[r²SCAN+U+rVV10] CrRb2Br4Cl2 (space group Cmme): volume = 28.7 Å³/atom
[DFT-HSE06] Tl2Co(H2P2O7)2·2H2O (space group P-1): calculated band gap = 5.05 eV
[DFT-r2SCAN] PtIr3Y2Si4 (space group P-4m2): states at the Fermi level per eV per atom of its element (Y 4d) = 0.50, states at the Fermi level per eV per atom of its element (Ir 5d) = 0.30, states at the Fermi level per eV per atom of its element (Pt 5d) = 0.16, states at the Fermi level per eV per atom of its element (Si 3p) = 0.23
[r²SCAN+rVV10] SmRbTe2 (space group R-3m): bulk modulus = 31 GPa
[r²SCAN+rVV10] NpSc3Tl4Se8 (space group R-3m): electron effective mass = 0.98 m_e
[DFT-r2SCAN] Ir2La5Ge (space group I4/mcm), 193Ir Mössbauer spectrum: isomer shift against Ir metal (Ir) = 2.57 mm/s
[DFT-r2SCAN] Pd6Mg8Sc (space group R-3): mean Bader basin volume (Sc) = 11.8 Å³, mean Bader basin volume (Mg) = 7.3 Å³, mean Bader basin volume (Pd) = 35.6 Å³
[DFT-HSE06] UCs2I4Cl2 (space group C2/m): calculated least direct gap = 2.55 eV
[r²SCAN+rVV10] BaHI2 (space group C2/m): electron density of states mass = 0.93 m_e, effective density of conduction states at 300 K = 2.3e+19 per cm³, distance to the next conduction band = 0.30 eV, hole mass = 1.3 m_e, hole density of states mass = 1.4 m_e, effective density of valence states at 300 K = 4.2e+19 per cm³
[DFT-r2SCAN] Nd3WO9B (space group P6_3): elastic constant (C11) = 221 GPa, elastic constant (C12) = 96.4 GPa, elastic constant (C13) = 89.1 GPa, elastic constant (C33) = 212 GPa, elastic constant (C44) = 56.4 GPa
[DFT-r2SCAN] AuPd5Y6 (space group Immm) (remark: metallic, and in good metals electrons carry most of the heat): bulk over shear modulus = 2.93, longitudinal sound speed = 4.18 km/s, transverse sound speed = 2.02 km/s, mean sound speed = 2.27 km/s, Debye temperature = 243 K, minimum lattice thermal conductivity = 0.59 W/(m K)
[r²SCAN+rVV10 shifted to the HSE06 gap] CeRbBr5 (space group C2/c): refractive index at long wavelengths = 1.98, electronic permittivity = 3.94, refractive index at 589 nm = 2.21, birefringence at long wavelengths = 0.148, birefringence at 589 nm = 0.214, onset of direct absorption at 1 per μm = 2.35 eV
[r²SCAN+rVV10] UTl2LiSe4 (space group P2/m): formation energy = -1.03 eV/atom
[DFT-r2SCAN] SnAl5Sr5 (space group P-6m2): bulk modulus = 39 GPa
[DFT-r2SCAN] CdPdCe (space group P-62m): electrons per atom (filled shells, Cd 4d) = 9.9, band centre from the Fermi level (filled shells, Cd 4d) = -8.99 eV
[DFT-r2SCAN] Au3RhLa2Ge4 (space group P-4m2): mean Bader charge (La) = 1.64 e, mean Bader charge (Rh) = -0.66 e, mean Bader charge (Au) = -0.97 e, mean Bader charge (Ge) = 0.07 e